Calculated properties

V_O–N complex near the a-HfO2/a-In3GaZn2O8 interface, 0.5 Å into the a-In3GaZn2O8 from interface 1 by DFT-r2SCAN (remark: one site in one model; the glass itself may hold the carrier; includes a wider rearrangement of the stack; the same calculation in HSE06 missed its lab check) -> (+4/+3) charge transition level above the VBM of amorphous In3GaZn2O8 0.19 eV, (+3/0) charge transition level above the VBM of amorphous In3GaZn2O8 0.57 eV, (0/-1) charge transition level above the VBM of amorphous In3GaZn2O8 1.00 eV